DFT results

## aqueous cleavage of the Sn-O bond of Sn(CH3)(OH)2-OSn(OH)2CH3 (a cluster model of a tin-oxo resist) by two HF, 3 more waters included explicitly, 1 mol dm⁻³ etchant with its components already associated, metal first takes up the new ligand
LC-ωPBE-D3(BJ)/SMD//B3LYP-D4 results
remark: this method missed its lab check; the metal has fewer neighbors than in many solids, so may react far more easily than its film; the metal may hold too few waters; ωB97M-V's barriers on metals are below measured ones; forms with a further bridge, which can be much lower, were left out
Gibbs energy of activation at 25 °C taken as the largest increase from the reactants or any preceding minimum: 36.0 kJ mol⁻¹
log10 of the per-bond transition state theory rate in s⁻¹ at 25 °C with 1 M preformed etchant complex: 6.5